DFT results

Measurements on unstrained WS2 (layer-type, P63/mmc) find a band gap of 1.35 eV. Within GW (G₀W₀@PBE), tungstenite (WS2) (space group #194) (-2.25% uniaxial strain parallel to [11-20]) (remark: doubtful: the step to a band edge, which was taken from another method's bands, may not hold here) is found to have a calculated band gap Eg of 1.5 eV. TiSi2C3 (space group #156) (under 20 GPa pressure) was studied in DFT-PBEsol, where its V/N equals 10 Å^3/atom.